With r²SCAN+U, we obtain for monoclinic Na3Co(CO3)(PO4) (P21, monoclinic) a frequency of the highest phonon mode of 1593 cm-1, a frequency of the highest longitudinal optical (LO) mode at the Γ point of 1590 cm-1, a mean phonon frequency of 452 cm-1, a first-moment Debye temperature of 866 K, a largest gap in the phonon spectrum of 263 cm-1 and an E_ZPE of 84.0 meV atom⁻¹.
With r2SCAN, we obtain for orthorhombic HgZn2O3 (Fdd2, orthorhombic) (remark: may be too low, without LO-TO splitting) a frequency of the highest phonon mode of 547 cm-1.
Calculations on CaCoOS (P63mc) with r2SCAN yield a frequency of the highest phonon mode of 645 cm-1, a mean phonon frequency of 260 cm-1, a first-moment Debye temperature of 499 K, a largest gap in the phonon spectrum of 90 cm-1, an E_ZPE of 48.4 meV atom⁻¹ and a specific heat cv at 298 K of 0.584 J g⁻¹ K⁻¹.
With r2SCAN, we obtain for Eu2H3Cl (P-3m1) (remark: may be too low, without LO-TO splitting) a frequency of the highest phonon mode of 1089 cm-1.
Calculations on monoclinic RbAgZrSeS2 (P21/m, monoclinic) with r²SCAN+rVV10 yield a frequency of the highest phonon mode of 334 cm-1, a frequency of the highest longitudinal optical (LO) mode at the Γ point of 334 cm-1, a mean phonon frequency of 157 cm-1, a first-moment Debye temperature of 301 K, a largest gap in the phonon spectrum of 0 cm-1 and an E_ZPE of 29.1 meV atom⁻¹.
Calculations on Ta4Rh5Sb5 (I-4) with r2SCAN yield a frequency of the highest phonon mode of 263 cm-1, a frequency of the highest longitudinal optical (LO) mode at the Γ point of 263 cm-1, a mean phonon frequency of 162 cm-1, a first-moment Debye temperature of 311 K, a largest gap in the phonon spectrum of 0 cm-1 and an E_ZPE of 30.2 meV atom⁻¹.
Measurements on SnS (orthorhombic, Pnma) find a Debye temperature of 270 K (80 K). With r²SCAN+rVV10, we obtain for triclinic SnS (P-1, triclinic) a frequency of the highest phonon mode of 294 cm-1, a frequency of the highest longitudinal optical (LO) mode at the Γ point of 292 cm-1, a mean phonon frequency of 144 cm-1, a first-moment Debye temperature of 276 K, a largest gap in the phonon spectrum of 0 cm-1 and an E_ZPE of 26.7 meV atom⁻¹.
With r²SCAN+U, we obtain for monoclinic VMoO5 (Cm, monoclinic) a frequency of the highest phonon mode of 1000 cm-1, a frequency of the highest longitudinal optical (LO) mode at the Γ point of 998 cm-1, a mean phonon frequency of 405 cm-1, a first-moment Debye temperature of 776 K, a largest gap in the phonon spectrum of 69 cm-1 and an E_ZPE of 75.2 meV atom⁻¹.
Calculations on Bi2Mg4O9 (P-3c1) with r2SCAN yield a frequency of the highest phonon mode of 653 cm-1, a frequency of the highest longitudinal optical (LO) mode at the Γ point of 651 cm-1, a mean phonon frequency of 364 cm-1, a first-moment Debye temperature of 699 K, a largest gap in the phonon spectrum of 34 cm-1 and an E_ZPE of 67.8 meV atom⁻¹.
Calculations on Ba2GaGeN (P21/m) with r²SCAN+rVV10 (remark: may be too low, without LO-TO splitting) yield a frequency of the highest phonon mode of 616 cm-1.
In experiments on MgCO3 (R-3c), the Debye temperature is 746.8 K (single crystal, 298 K, from elastic constants, Hill average from single-crystal elastic constants, ultrasonic pulse). With r2SCAN, we obtain for trigonal MgCO3 (P321, trigonal) a frequency of the highest phonon mode of 1603 cm-1, a frequency of the highest longitudinal optical (LO) mode at the Γ point of 1603 cm-1, a mean phonon frequency of 595 cm-1, a first-moment Debye temperature of 1141 K, a largest gap in the phonon spectrum of 319 cm-1 and an E_ZPE of 110.6 meV atom⁻¹.
With r²SCAN+U, we obtain for triclinic ZnNi9O10 (P-1, triclinic) a frequency of the highest phonon mode of 569 cm-1, a frequency of the highest longitudinal optical (LO) mode at the Γ point of 569 cm-1, a mean phonon frequency of 319 cm-1, a first-moment Debye temperature of 613 K, a largest gap in the phonon spectrum of 0 cm-1 and an E_ZPE of 59.4 meV atom⁻¹.
Calculations on monoclinic Sr2Hf3O8 (C2/m, monoclinic) with r2SCAN yield a frequency of the highest phonon mode of 671 cm-1, a mean phonon frequency of 325 cm-1, a first-moment Debye temperature of 624 K, a largest gap in the phonon spectrum of 0 cm-1, an E_ZPE of 60.5 meV atom⁻¹ and a specific heat cv at 298 K of 0.306 J g⁻¹ K⁻¹.
With r2SCAN, we obtain for rhombohedral CsCd(NO2)3 (R3, rhombohedral) a frequency of the highest phonon mode of 1401 cm-1, a frequency of the highest longitudinal optical (LO) mode at the Γ point of 1400 cm-1, a mean phonon frequency of 440 cm-1, a first-moment Debye temperature of 845 K, a largest gap in the phonon spectrum of 448 cm-1 and an E_ZPE of 81.9 meV atom⁻¹.
Calculations on Mn2Pd3O8 (C2/m) with r²SCAN+U yield a frequency of the highest phonon mode of 646 cm-1, a frequency of the highest longitudinal optical (LO) mode at the Γ point of 646 cm-1, a mean phonon frequency of 370 cm-1, a first-moment Debye temperature of 711 K, a largest gap in the phonon spectrum of 28 cm-1 and an E_ZPE of 68.9 meV atom⁻¹.
Calculations on MgAl2TeS6 (C2/c) with r2SCAN yield a frequency of the highest phonon mode of 512 cm-1, a frequency of the highest longitudinal optical (LO) mode at the Γ point of 512 cm-1, a mean phonon frequency of 242 cm-1, a first-moment Debye temperature of 463 K, a largest gap in the phonon spectrum of 0 cm-1 and an E_ZPE of 44.9 meV atom⁻¹.
Calculations on cubic Ca3Sc2Si3O12 (Ia-3d, cubic) with r2SCAN yield a frequency of the highest phonon mode of 995 cm-1, a mean phonon frequency of 442 cm-1, a first-moment Debye temperature of 848 K, a largest gap in the phonon spectrum of 185 cm-1, an E_ZPE of 82.3 meV atom⁻¹ and a specific heat cv at 298 K of 0.708 J g⁻¹ K⁻¹.
Calculations on trigonal Ba3ZnTe2O9 (P-3m1, trigonal) with r2SCAN (remark: has imaginary modes; may be too low, without LO-TO splitting) yield a frequency of the highest phonon mode of 661 cm-1.
Calculations on tetragonal BaHg2O2Cl2 (P4/mbm, tetragonal) with r2SCAN yield a frequency of the highest phonon mode of 565 cm-1, a frequency of the highest longitudinal optical (LO) mode at the Γ point of 560 cm-1, a mean phonon frequency of 187 cm-1, a first-moment Debye temperature of 358 K, a largest gap in the phonon spectrum of 146 cm-1 and an E_ZPE of 34.7 meV atom⁻¹.
Calculations on trigonal ZrAl4C4 (P-3m1, trigonal) with r2SCAN (remark: may be too low, without LO-TO splitting) yield a frequency of the highest phonon mode of 869 cm-1.
Calculations on tetragonal Hg2GeSe4 (I-4, tetragonal) with r²SCAN+rVV10 yield a frequency of the highest phonon mode of 291 cm-1, a frequency of the highest longitudinal optical (LO) mode at the Γ point of 290 cm-1, a mean phonon frequency of 128 cm-1, a first-moment Debye temperature of 246 K, a largest gap in the phonon spectrum of 49 cm-1 and an E_ZPE of 23.9 meV atom⁻¹.
Calculations on monoclinic Na2ZnGeO4 (Pc, monoclinic) with r2SCAN yield a frequency of the highest phonon mode of 796 cm-1, a frequency of the highest longitudinal optical (LO) mode at the Γ point of 796 cm-1, a mean phonon frequency of 336 cm-1, a first-moment Debye temperature of 644 K, a largest gap in the phonon spectrum of 174 cm-1 and an E_ZPE of 62.4 meV atom⁻¹.
With r2SCAN, we obtain for monoclinic MgZn7O8 (Cm, monoclinic) a frequency of the highest phonon mode of 606 cm-1, a frequency of the highest longitudinal optical (LO) mode at the Γ point of 604 cm-1, a mean phonon frequency of 329 cm-1, a first-moment Debye temperature of 631 K, a largest gap in the phonon spectrum of 51 cm-1 and an E_ZPE of 61.2 meV atom⁻¹.
Calculations on AgZnTe2 (I-42d) with r²SCAN+rVV10 yield a frequency of the highest phonon mode of 183 cm-1, a mean phonon frequency of 110 cm-1, a first-moment Debye temperature of 211 K, a largest gap in the phonon spectrum of 20 cm-1, an E_ZPE of 20.4 meV atom⁻¹ and a specific heat cv at 298 K of 0.226 J g⁻¹ K⁻¹.